DFT results

harmonic transition-state theory on r2SCAN+rVV10//rev-vdW-DF2 predicts that the reaction BHOC(CH3)(CHC(CH3)(O))* → BOC(CH3)(CHC(CH3)(O))* + H* on Ir(100) (remark: the same calculation in rev-vdW-DF2 missed its lab check on barriers; the saddle is mainly another motion than the bond's breaking) has a log10 of the forward rate coefficient in s⁻¹ at 200 °C of 11.8, a log10 of the forward rate coefficient in s⁻¹ at 300 °C of 12.0, a log10 of the forward rate coefficient in s⁻¹ at 400 °C of 12.1 and a log10 kb (s⁻¹ per site, unit coverages) at 300 °C of 1.3.
DD-r2SCAN predicts that V_Cu in Cu2O (Pn-3m) (net spin 1 μB at charge 0 and 0 μB at charge -1, in a metastable form at charge 0) (remark: such values missed their lab check) has an Eem for electron capture at q = 0 (vertical, if radiative) of 1.64 eV and an E_opt (vertical), hole photoionization to the valence band from charge 0 of 0.50 eV.
DFT-r2SCAN predicts that Au impurity in RhSi (Pnma) (rich limits set by the pure elements or spontaneous vacancies, ignoring other compounds) (remark: this method missed its lab check; this route is in doubt) has a Q (V_Rh mechanism, equilibrium, Rh-rich, from the most stable site) of 5.88 eV and an equilibrium Ea for Rh-vacancy-assisted diffusion from the ground-state site, Si-rich of 4.08 eV.
DD-RSH-CAM predicts that Pd_Sb in stibnite Sb2S3 (Pnma) (on the 4c site with 5 S neighbours at a mean 2.70 Å) has a no-phonon line energy for electron trapping by the defect in charge state 0 of 1.26 eV, a lattice relaxation energy for electron capture by the 0 charge state of 0.68 eV, a mean energy of the phonons coupled to electron capture by a center of charge 0 of 24 meV, a lower-bound Huang-Rhys factor for capture of an electron by the defect with charge 0 of 28.6, a classical barrier for electron capture by multiphonon emission at a center of charge 0 of 0.12 eV and a PL peak position for radiative electron capture by the 0 charge state of 0.58 eV.
ωB97M(2) with measured sublimation enthalpies and rev-vdW-DF2's formation energy of the solid predicts that the reaction 2 Ni(CH2CHCH2)2(g) + 13/2 [AlH(CH3)2]2(g) → Ni2Al3(s) + 4 Al(CH2CHCH2)(CH3)2(g) + 6 Al(CH3)3(g) + 13/2 H2(g) (remark: the same calculation in ωB97M-V missed its lab check) has a ΔH_298K for the reaction of 1.83 eV.
PBE0-D3(BJ)/SMD//B3LYP-D4 predicts that the reaction of CH3C(O)OOH with SiF(OH)2(CH3) in water to give CH3COOH and SiF(OH)2(OCH3) (undissociated molecules at 1 mol/L in pure water, no explicit solvent) (remark: checked against only a few measurements) has a change in Gibbs energy on reaction at 25 °C of -315.7 kJ mol⁻¹.
optB88-vdW//rev-vdW-DF2 predicts that the surface reaction cyclo[CH(SiCl)CHCHCHCH]* -> cyclo[CH(Si)CHCHCHCH]* + Cl* on mixed Ni–Si-terminated NiSi(010) (cell setting with b < a < c) (remark: not checked against measurements) has a ΔE_rxn (species adsorbed separately) of 0.11 eV.
harmonic transition-state theory on rev-vdW-DF2 gives the elementary step CH2CHCH* + * → CH2CHC* + H* on Pt(111) (remark: this method missed its lab check on barriers) a log10 of the forward rate coefficient in s⁻¹ at 200 °C of 9.1, a log10 of the forward rate coefficient in s⁻¹ at 300 °C of 9.9, a log10 of the forward rate coefficient in s⁻¹ at 400 °C of 10.4 and a log10 kb (s⁻¹ per site, unit coverages) at 300 °C of 7.6.
PBEsol on HSE06 geometries gives the N_O–V_O center in zircon-type ZrSiO4 (charge 0, spin 1/2, about Cs symmetry, nucleus: Zr with 1 N at 2.11 Å and 7 O at 2.14 to 2.34 Å, 3.55 Å from the atom with the most spin) (remark: this charge is never the stable one) a CQ(⁹¹Zr) of -31.8 MHz and a net spin within the atom's Voronoi cell of 0.026 electrons.
DFT-PBEsol gives the band of the bend of CH bonded to two C and Hf (mixed with the C-C stretch of CH bonded to two C and Hf; the 3rd highest in wavenumber of 6 such; 4 modes per cell) at the reacting site before the step O-Hf(C5H5)2Cl* + H2O → O-Hf(C5H5)2(OH)* + HCl (earlier: HfCp2Cl2 binds at O-H and loses Cl as HCl) on α-cristobalite SiO2(101) with a single-silanol density of 4.9 nm⁻² (1.6 nm² cell) (remark: not checked against measurements; rough, from few k-points) an absolute IR intensity A per cell (E ∥ surface, both directions summed) of 8.4 km/mol.
ωB97M-V with measured sublimation enthalpies and rev-vdW-DF2's formation energy of the solid gives the reaction Co(iPr-amd)2(g) + 2/3 Si3H8(g) → CoSi2(s) + 2 HiPr-amd(g) + 5/3 H2(g) (HiPr-amd: N,N'-diisopropylacetamidine, iPr-amd: N,N'-diisopropylacetamidinate) (remark: this method missed its lab check) a ΔH_298K for the reaction of -3.17 eV.
ωB97M-V//r2SCAN+rVV10 gives the reaction NH2* → NH* + H* (decomposition of an adsorbed fragment; the group's H moves to a surface C atom that is bonded to its site) at the two atoms of one dimer (C-NH2 and bare C) on otherwise H-covered diamond(001)-2×1 (1.01 nm² cell) (remark: r2SCAN+rVV10 missed its lab check on barriers) an activation barrier from the start of the path of 1.67 eV and an activation energy for the back reaction of 1.94 eV.
dielectric-dependent range-separated hybrid r2SCAN predicts that a single Mo-for-W substitution in a freestanding 2H-WSe2 monolayer strained in plane to εxx = εyy = −2% (remark: a charge is only barely stable) has a favoured charge state q for EF in the middle of the gap of 0.00 e, a highest thermodynamically stable charge state of 0.00 e and a minimum stable defect charge q_min of -1 e.
DFT-r2SCAN predicts that an In atom (bonded to 6 O; 2.71 Å from the defect) at interstitial H (charge -1; as a hydroxyl; nearest metals Ga at 2.4 Å, In at 2.7 Å, Ga at 2.8 Å, Ga at 3.0 Å and Ga at 3.0 Å) in amorphous phase of In-Ga-Zn-O with 3:2:1 cation stoichiometry (remark: such values missed their lab check, which had only other elements; a learned potential made the glass; metals trap two of the electrons, and in HSE06 such forms are almost never as stable as charge +1) has an indium-115 quadrupolar coupling C_Q of -234 MHz and an electric field gradient asymmetry parameter of 0.85.
r2SCAN+rVV10//rev-vdW-DF2 gives the SiH2Cl adsorbate on the Si termination of NiSi2(111) with an existing PF3 adlayer (1.7 PF3 nm⁻²) (1.15 nm² cell) (remark: the same calculation in rev-vdW-DF2 missed its lab check on clean surfaces; an adsorbed state may be short-lived) a formation energy referenced to gas-phase SiH4, HCl and H2 of -1.72 eV and an adsorption energy relative to that on the clean surface (positive = destabilized) of -0.08 eV.
rev-vdW-DF2 predicts that CH3CHCHCH2/Rh(100) (remark: this method missed its lab check) has a formation energy referenced to gas-phase CH4 and H2 of 1.96 eV.
r2SCAN-D4//ωB97X-D3(BJ) gives the product complex (PC) for the ligand exchange Ga(CH3)2F(g) + Al(CH3)3(g) → Ga(CH3)3(g) + Al(CH3)2F(g) (singlet) (remark: not checked against measurements) a ΔH_298 with respect to the isolated reactants of -154.3 kJ mol⁻¹.
DFT-HSE06 predicts that O on N's site with added H near the interface of pseudomorphic Al0.25Ga0.75N on GaN(0001) (4.2 Å into the GaN from interface 1, the Ga face, (0001), of GaN against Al0.25Ga0.75N) (remark: one site in one model; the passivant doesn't stay bonded at the defect; this method missed its lab check) has a trap energy ET − EV for the +2/0 transition, with respect to the GaN valence band of 2.32 eV.
RPBE//rev-vdW-DF2 predicts that atomic H adsorbed on Al-terminated θ-CuAl2(001) precovered with 2.2 Me-amd per nm² (1.83 nm² cell, Me-amd: N,N'-dimethylacetamidinate) (remark: the same calculation in rev-vdW-DF2 missed its lab check on clean surfaces; the layer has a lower arrangement that the search missed; the clean surface's cell may differ in width) has an adsorption energy relative to that on the clean surface (positive = destabilized) of -0.09 eV.
rev-vdW-DF2 predicts that I* on Si-terminated PtSi(011), axes b < a < c, pre-covered by 3.8 CH3*/nm² (1.58 nm² cell) has a minimum bond length from adsorbed-species iodine to surface silicon of 2.52 Å.
HSE06 on r2SCAN geometries predicts that an extra Ag atom in amorphous Al2O3 (charge +2, Fermi level at mid-gap, mean over cells' lowest sites) (remark: not checked against measurements; a learned potential made the glass; the glass settled further in some cells) has a solution energy relative to a free Ag atom of 1.06 eV.
DFT-r2SCAN gives Ti substituting for Sc at the coincidence interface of Al3Sc(111) with O-terminated α-quartz SiO2(0001) (most stable site, one solute atom per 0.87 nm², matched at 3:4 surface cells, rotated by 30°, SiO2 strained by 1.7% and 1.7%) (remark: an idealized interface, with no sites tried inside the SiO2; the partner has distorted; a lower structure may exist) a shortest Ti-Al distance from the solute of 2.63 Å, an atomic magnetic moment of the Ti solute, Hirshfeld partitioning of 0.00 Bohr magnetons and a volume of the Voronoi polyhedron around the Ti solute of 16.3 Å^3.
DD-RSH-CAM predicts that P_Al in CuAu-ordered GaAlAs2 (P-4m2) (an ordered alloy) has a no-phonon line energy for electron trapping by the defect in charge state +2 of 1.13 eV, a lattice relaxation energy for electron capture by the +2 charge state of 0.20 eV, a mean energy of the phonons coupled to electron capture by a center of charge +2 of 28 meV, a lower-bound Huang-Rhys factor for capture of an electron by the defect with charge +2 of 7.0, a classical barrier for electron capture by multiphonon emission at a center of charge +2 of 1.11 eV and a PL peak position for radiative electron capture by the +2 charge state of 0.94 eV.
LAK on r2SCAN+rVV10 geometries predicts that 2H-phase MoSe2 (P63/mmc) with 2.08% Cl-for-Se substitution (dopant concentration 6.7×10²⁰ cm⁻³) (bulk layered crystal, periodic array of neutral dopants, at the undoped r2SCAN+rVV10 lattice, site symmetry 3m, no spin-orbit coupling) (remark: not checked against measurements; another form is close in energy, and other methods may prefer it; its carriers are neither clearly free nor bound) has a spin magnetic moment per dopant atom of 0.94 Bohr magnetons, a local spin moment m_Cl of 0.03 Bohr magnetons and a magnetic moment on the ligands of Cl of 0.98 Bohr magnetons.